Calculated properties

r2SCAN + SOC predicts that C4H4ClCuN2S (P-1) has a valence spin splitting of 0.00 meV, a valence spin splitting coefficient α of 0.00 eV Å, a conduction spin splitting of 0.00 meV and a conduction spin splitting coefficient α of 0.00 eV Å.
r2SCAN + SOC gives C13H17N7O (P-1, no. 2) a valence spin splitting of 0.00 meV, a valence spin splitting coefficient α of 0.00 eV Å, a conduction spin splitting of 0.00 meV and a conduction spin splitting coefficient α of 0.00 eV Å.
r2SCAN + SOC gives FrRbHgF4 (I4mm, no. 107) a valence spin splitting of 1 meV, a valence spin splitting coefficient α of 0.07 eV Å and a conduction spin splitting of 0.00 meV.
r2SCAN + SOC predicts that Sn(HF2)F3 (C2/c, no. 15) has a valence spin splitting of 0.00 meV, a valence spin splitting coefficient α of 0.00 eV Å, a conduction spin splitting of 0.00 meV and a conduction spin splitting coefficient α of 0.00 eV Å.
r2SCAN + SOC predicts that CsBiGeO4 (P2_1/m, no. 11) has a valence spin splitting of 0.00 meV, a valence spin splitting coefficient α of 0.00 eV Å, a conduction spin splitting of 0.00 meV and a conduction spin splitting coefficient α of 0.00 eV Å.
r2SCAN + SOC gives C8HKN4O2 (P2_1/c, no. 14) a valence spin splitting of 0.00 meV, a valence spin splitting coefficient α of 0.00 eV Å, a conduction spin splitting of 0.00 meV and a conduction spin splitting coefficient α of 0.00 eV Å.
r2SCAN + SOC predicts that NaSb(SO4)2 (C2/m, no. 12) has a valence spin splitting of 0.00 meV, a valence spin splitting coefficient α of 0.00 eV Å, a conduction spin splitting of 0.00 meV and a conduction spin splitting coefficient α of 0.00 eV Å.
r2SCAN + SOC gives RbIn2PaBr8 (P2/m, no. 10) a valence spin splitting of 0.00 meV, a valence spin splitting coefficient α of 0.00 eV Å, a conduction spin splitting of 0.00 meV and a conduction spin splitting coefficient α of 0.00 eV Å.
r2SCAN + SOC predicts that Li3BaSb2 (C2/m, no. 12) has a valence spin splitting of 0.00 meV, a valence spin splitting coefficient α of 0.00 eV Å, a conduction spin splitting of 0.00 meV and a conduction spin splitting coefficient α of 0.00 eV Å.
r2SCAN + SOC gives TlAg2RhF8 (P2/m, no. 10) a valence spin splitting of 0.00 meV, a valence spin splitting coefficient α of 0.00 eV Å, a conduction spin splitting of 0.00 meV and a conduction spin splitting coefficient α of 0.00 eV Å.
r2SCAN + SOC predicts that Ba2SrUO6 (R-3, no. 148) has a valence spin splitting of 0.00 meV, a valence spin splitting coefficient α of 0.00 eV Å, a conduction spin splitting of 0.00 meV and a conduction spin splitting coefficient α of 0.00 eV Å.
r2SCAN + SOC gives C13H14F2N6O2 (P-1, no. 2) a valence spin splitting of 0.00 meV, a valence spin splitting coefficient α of 0.00 eV Å, a conduction spin splitting of 0.00 meV and a conduction spin splitting coefficient α of 0.00 eV Å.
r2SCAN + SOC predicts that Ba3Sr(C2O4)4 (P1, no. 1) has a valence spin splitting of 3 meV and a conduction spin splitting of 0.00 meV.
r2SCAN + SOC gives Fr2(OH)Cl (P2_1/m, no. 11) a valence spin splitting of 0.00 meV, a valence spin splitting coefficient α of 0.00 eV Å, a conduction spin splitting of 0.00 meV and a conduction spin splitting coefficient α of 0.00 eV Å.
r2SCAN + SOC predicts that Ba2CaPbF8 (I4/mmm, no. 139) has a valence spin splitting of 0.00 meV, a valence spin splitting coefficient α of 0.00 eV Å, a conduction spin splitting of 0.00 meV and a conduction spin splitting coefficient α of 0.00 eV Å.
r2SCAN + SOC gives C10H4F4O2 (P-1) a valence spin splitting of 0.00 meV, a valence spin splitting coefficient α of 0.00 eV Å, a conduction spin splitting of 0.00 meV and a conduction spin splitting coefficient α of 0.00 eV Å.